1. wurtzite gallium(III) nitride, vacant Ga site complexed with a Sc substitutional on Ga, charge -2, spin 1/2, about C1 symmetry, nucleus: Ga with 4 N at 1.92 to 1.96 Å, 1.92 Å from the atom with the most spin, the higher in isotropic coupling's size of 2 such: PBEsol on HSE06 geometries (remark: the isotropic part lacks core polarization) Fermi contact term for ⁶⁹Ga -79.4 MHz, dipolar hyperfine coupling T(⁶⁹Ga) (A∥ = A$_{iso}$ + 2T) 1.11 MHz